{"compound": "HgBe₃S₃Se", "space_group": "R3m", "system": "uniaxial strain ε = +1% along [112̄0]", "method": "vdW-DF2", "mean atomic volume [Å3/atom]": 19}
{"compound": "PoGa₂S₄", "space_group": "I4/m", "system": "(001) biaxial strain, ε = +1.2%", "method": "DFT-r2SCAN", "mean atomic volume [Å3/atom]": 25}